First-principles data

Boltzmann equation in r2SCAN+rVV10, with K's mass set to 133 predicts that K2ZnTe2 (space group Ibam) (temperature: 300, mass of: K, mass: 133.0) has a directionally averaged κ_L at 300 K from the r2SCAN phonon BTE with one element's mass altered of 0.83 W/m·K, a r2SCAN Boltzmann-transport lattice thermal conductivity κ_l along the best-conducting direction at 300 K after mass substitution on one element of 1.09 W/m·K, a r2SCAN BTE phonon thermal conductivity κ_ph in the direction of poorest heat conduction at 300 K, with one element assigned a different mass of 0.65 W/m·K, a κ_L,max/κ_L,min at 300 K (r²SCAN, BTE, mass of one element modified) of 1.67, a r2SCAN BTE isotope-pure κ_ph at T = 300 K, averaged over directions, with one element assigned a different mass of 0.83 W/m·K and a mean phonon Γ/ω at 300 K (r2SCAN BTE, atomic mass of one species altered) of 3.32 %.
r2SCAN+rVV10 gives an alpha-silver antimony sulfide(110) slab (space group C2/c) a surface formation energy of 0.47 J/m2.
HSE06 hybrid DFT predicts that MnVO4 (space group Imma) has a calculated smallest direct band-gap energy E_g,dir of 3.42 eV, a mass per unit volume of 4.40 g/cm^3 and an energy above the convex hull of competing phases of 9 meV atom⁻¹.
Boltzmann equation in r2SCAN, with Hg's mass set to 88.8 gives AgHg2AlTe4 (space group I-42m) (temperature: 300, grain: 20, mass of: Hg, mass: 88.8) a mean phonon thermal conductivity κ_ph for 20 nm grains at 300 K from the Boltzmann transport equation with r2SCAN force constants and an altered mass for one atomic species of 0.45 W/m·K.
HSE06 hybrid DFT predicts that Tb2MnSe4 (space group Fd-3m) (remark: with a line 84% as strong at 183 cm⁻¹) has a ν (strongest IR line, HSE06) of 121 1/cm.
r2SCANh gives spinel magnesium thiochromite a calculated smallest direct band-gap energy E_g,dir of 2.69 eV, a mass per unit volume of 3.23 g/cm^3 and an energy above the convex hull of competing phases of -36 meV atom⁻¹.
Boltzmann equation in PET-MAD, on a structure that the potential relaxed and DFT didn't predicts that BeS (space group F-43m) (temperature: 300) has an average phonon thermal conductivity at 300 K from Boltzmann transport with an ML potential of 164.04 W/m·K, a lattice thermal conductivity along the most conductive direction at 300 K from the Boltzmann transport equation with a machine-learned potential of 164.04 W/m·K, a lattice contribution to the thermal conductivity at 300 K, minimized over direction (Boltzmann equation, ML interatomic potential) of 164.04 W/m·K, a κ_L,max/κ_L,min at 300 K (MLIP, BTE) of 1.00, a Tr(κ_L)/3 of the isotope-pure crystal at 300 K from the phonon Boltzmann equation with an ML interatomic potential of 178.28 W/m·K and a mean ratio of phonon linewidth to phonon frequency at 300 K from the Boltzmann equation with MLIP force constants of 0.32 %.
HSEsol predicts that LiInSn2Se6 (space group Cc) has a calculated band gap of 2.25 eV.
HSE06 hybrid DFT predicts that wurtz-stannite Cu2CdSiS4 has a static dielectric constant ε_0 of 8.4.
r2SCAN meta-GGA gives MgFeGe2O6 (space group C2/c) a ΔE_Q(⁵⁷Fe) of 2.03 mm/s.
r2SCAN's bands fitted to HSE06's (with spin-orbit coupling) predicts that Ca3PbSe4 (space group Pm-3m) has a HSE06+SOC band gap of the bands used of 0.25 eV.
r2SCAN meta-GGA predicts that GaMo4Se4S4 (space group F-43m) (remark: the magnetic order is undecided) has a net magnetization of 0.08 μ_B/atom.
r2SCAN meta-GGA predicts that calcium tantalum oxynitride (space group Pmc2_1) has a net magnetization of 0.00 μ_B/atom.
AMSET without the carriers' screening of phonons (r2SCAN's bands fitted to HSE06's, with spin-orbit coupling) gives TeSe (space group P1) a Seebeck coefficient calculated with AMSET at 300 K and a hole concentration of 10¹⁹ cm⁻³ of 248 uV/K, a Fröhlich scattering rate for holes in the pristine material at 300 K of 19.0 per ps, a ratio of POP to total scattering rate for holes in the pristine crystal at T = 300 K of 62 % and a σ (p = 10¹⁹ cm⁻³, 300 K, AMSET) of 256 S/cm.
r2SCAN+rVV10 gives Pt2InTe3 (space group P-3m1) a ΔE_f of -0.49 eV/atom.
r2SCAN+U predicts that Mn2V3O8 (space group Pca21) has an atomic volume of 11.1 Å³/atom.